compound  system  functional  remark  isotropic part of the ²⁹Si hyperfine tensor [MHz]  ²⁹Si dipolar hyperfine coupling T (A∥ = a<sub>iso</sub> + 2T) [MHz]
diamond cubic Si  substitutional zinc adjacent to oxygen at an interstitial site, charge -1, spin 1/2, about Cs symmetry, nucleus: Si with 3 Si at 2.33 to 2.36 Å and 1 Zn at 2.36 Å, 3.46 Å from the atom with the most spin  r²SCAN on HSE06 geometries  the isotropic part lacks core polarization  -122  -16.6